crystal  symmetry  case  functional  remark  result
scandium aluminum nitride (Sc<sub>6</sub>Al<sub>2</sub>N)  Fm-3m, no. 225  neutral Sc-site vacancy (V<sub>Sc</sub>), periodic cell with 36 atoms  PBEsol  -  average DOS within approximately ±0.4 eV of the Fermi level 0.809 states/eV per atom
TiNb<sub>3</sub>Al<sub>6</sub>Pt<sub>6</sub> intermetallic  Pmm2, no. 25  -  r2SCAN  -  average DOS within approximately ±0.4 eV of the Fermi level 0.599 states/eV per atom; G<sub>H</sub> 78.97 GPa; E<sub>VRH</sub> 206.9 GPa; E<sub>mix</sub> (ref. Nb<sub>2</sub>Al<sub>3</sub>Pt<sub>3</sub> and Ti<sub>2</sub>Al<sub>3</sub>Pt<sub>3</sub>, both Pmmn) -10.20 meV/atom; Poisson's ratio (Voigt–Reuss–Hill average) 0.310; longitudinal sound velocity v<sub>l</sub> (polycrystalline) 5.092 km s⁻¹
PuCo<sub>2</sub> intermetallic  Fd-3m, no. 227  -  LDA  doubtful  average DOS within approximately ±0.4 eV of the Fermi level 2.337 states/eV per atom; spin polarisation in the vicinity of the Fermi level 68.93 %; largest local spin magnetic moment μ<sub>spin</sub> 4.346 μ_B
niobium silicide (Nb<sub>5</sub>Si<sub>3</sub>)  Fmmm, no. 69  substitutional Bi on the Nb site (Bi<sub>Nb</sub>) (4-fold site), on 1 of 20 sublattice sites  HSE03  -  average DOS within approximately ±0.4 eV of the Fermi level 0.416 states/eV per atom